{"formula": "half-Heusler ErAuPb", "case": "face: (1 0 0), rich: Pb", "xc": "r2SCAN", "minimum surface energy over (100) terminations at the highest allowed lead chemical potential [J m-2]": 0.69, "WF of the (100) surface with the termination favored at the lead-rich chemical potential limit [eV]": 4.26}